Simulation summary

When H interstitial in 4:1:1 (In:Ga:Zn) amorphous In-Ga-Zn oxide (174-atom supercell, sample 2) is calculated with HSE06 (relaxed in HSE06) + transition-state theory with r2SCAN prefactors (remark: a learned potential made the glass; the activation energy is too high, to judge by measurements), the log10 of the defect diffusivity in cm²/s, charge +1, 100 °C is -17.7, the log10 of the defect diffusivity in cm²/s, charge +1, 200 °C is -14.4, the log10 of the defect diffusivity in cm²/s, charge +1, 300 °C is -12.2 and the log10 of the defect diffusivity in cm²/s, charge +1, 400 °C is -10.6.

We ran HSE06 (relaxed in HSE06) + transition-state theory with r2SCAN prefactors on interstitial H in amorphous In-Ga-Zn oxide (In:Ga:Zn = 1:3:2) (168-atom sample no. 1) (remark: a learned potential made the glass; the activation energy is too high, to judge by measurements) and found that its log10 of the defect diffusivity in cm²/s, charge +1, 100 °C is -19.1 and its log10 of the defect diffusivity in cm²/s, charge +1, 200 °C is -15.4.

We ran HSE06 + transition-state theory with r2SCAN prefactors on interstitial H in amorphous Ga-Zn oxide (Ga:Zn = 1:1) (162-atom sample no. 8) (remark: a learned potential made the glass; the activation energy is too high, to judge by measurements) and found that its log₁₀ D$_{eff}$ (cm² s⁻¹) at 100 °C, accounting for trapping in charge state -1, with the Fermi level at the conduction-band minimum is -15.6.

We ran HSE06 + transition-state theory with r2SCAN prefactors on interstitial H in amorphous In-W oxide (In:W = 14:1) (156-atom sample no. 5) (remark: a learned potential made the glass; the activation energy is too high, to judge by measurements on In-Ga-Zn oxides) and found that its log10 of the defect diffusivity in cm²/s, charge +1, 100 °C is -19.7, its log10 of the defect diffusivity in cm²/s, charge +1, 200 °C is -15.7, its log10 of the defect diffusivity in cm²/s, charge +1, 300 °C is -13.1 and its log10 of the defect diffusivity in cm²/s, charge +1, 400 °C is -11.3.

We ran HSE06 + transition-state theory with r2SCAN prefactors on interstitial H in amorphous In-W oxide (In:W = 5:1) (mean over samples) (remark: a learned potential made the glass; the activation energy is too high, to judge by measurements on In-Ga-Zn oxides) and found that its log10 of the defect diffusivity in cm²/s, charge +1, 100 °C is -18.9, its log10 of the defect diffusivity in cm²/s, charge +1, 200 °C is -15.2, its log10 of the defect diffusivity in cm²/s, charge +1, 300 °C is -12.7 and its log10 of the defect diffusivity in cm²/s, charge +1, 400 °C is -11.0.

When H interstitial in 3:1:2 (In:W:Zn) amorphous In-W-Zn oxide (155-atom supercell, sample 4) is calculated with DD-PBE0 + transition-state theory with r2SCAN prefactors (remark: a learned potential made the glass; the activation energy is too high, to judge by measurements on In-Ga-Zn oxides), the log₁₀ D$_{eff}$ (cm² s⁻¹) at 100 °C, accounting for trapping in charge state -1, with the Fermi level at the conduction-band minimum is -24.9, the log₁₀ D$_{eff}$ (cm² s⁻¹) at 200 °C, accounting for trapping in charge state -1, with the Fermi level at the conduction-band minimum is -20.1, the log₁₀ D$_{eff}$ (cm² s⁻¹) at 300 °C, accounting for trapping in charge state -1, with the Fermi level at the conduction-band minimum is -16.9 and the log₁₀ D$_{eff}$ (cm² s⁻¹) at 400 °C, accounting for trapping in charge state -1, with the Fermi level at the conduction-band minimum is -14.7.

We ran r2SCAN + transition-state theory on H interstitial in low-density amorphous InGaZnO$_4$ (5.53 g/cm³) (168-atom supercell, sample 7) (remark: a learned potential made the glass; the activation energy is too high, to judge by measurements) and found that its log₁₀ D$_{eff}$ (cm² s⁻¹) at 100 °C, accounting for trapping in charge state -1, with the Fermi level at the conduction-band minimum is -15.4, its log₁₀ D$_{eff}$ (cm² s⁻¹) at 200 °C, accounting for trapping in charge state -1, with the Fermi level at the conduction-band minimum is -12.4, its log₁₀ D$_{eff}$ (cm² s⁻¹) at 300 °C, accounting for trapping in charge state -1, with the Fermi level at the conduction-band minimum is -10.5 and its log₁₀ D$_{eff}$ (cm² s⁻¹) at 400 °C, accounting for trapping in charge state -1, with the Fermi level at the conduction-band minimum is -9.1.

When oxygen vacancy in amorphous In–Zn–O (In:Zn = 1:1) (162-atom supercell, sample 4) is calculated with HISS + transition-state theory with r2SCAN prefactors (remark: a learned potential made the glass; not checked against measurements), the log₁₀ D$_{eff}$ (cm² s⁻¹) at 200 °C, accounting for trapping in charge state 0, with the Fermi level at the conduction-band minimum is -18.6 and the log₁₀ D$_{eff}$ (cm² s⁻¹) at 300 °C, accounting for trapping in charge state 0, with the Fermi level at the conduction-band minimum is -15.6.